Calculated properties

| Crystal | Space group | System | Method | Remark | Result |
|---|---|---|---|---|---|
| ordered MgSiP0.5As1.5 | #5 | Se atom occupying a P lattice site (Se_P), sublattice concentration 1/4 | LDA | doubtful: it includes the strain energy of another functional's geometry | substitution energy 0.5 eV |
| FeSeO4 | #31 | N atom occupying an O lattice site (N_O) (site 1 of 3), N doping level: 12.5% | r2SCAN | not the ground state | net spin moment of the cell 9 μB; largest spin moment on one atom 3.797 μB |
| MnVNbSe4 | #1 | As atom occupying a Se lattice site (As_Se) (next to 1 Mn, 1 Nb and 2 V), sublattice concentration 1/16 | PET-OMat-S (machine-learned potential) | - | substitution energy 1.0 eV |
| SnHgYb(11-20) surface | #186 | 4.8 Å thick | HSE06 | doubtful: the cells may differ in a second way, such as a distortion that only some of them made, so their differences needn't come from the stated change | work function 4.0 eV |
| Cu2HgSnTe4 | I-42m | Ti substituting for Hg, 1 in 4 | LDA | doubtful | net spin moment of the cell 0.455 μB; largest spin moment on one atom 0.292 μB |
| Pd2Sr3As3 | #11 | neutral Sr monovacancy (V_Sr) (9-fold site), 32-atom supercell, referenced to the pure elements | r2SCAN | - | formation energy 3.7 eV |
| Nb6Cu7 | R-3m | (10-11) surface, 12.6 Å film | HISS | doubtful: it includes the strain energy of another functional's geometry | surface energy 2.2 J/m² |
| L12-ordered CuAu3 | - | - | HSE12 | - | density of states within about 0.4 eV of the Fermi level 0.225 states/eV per atom |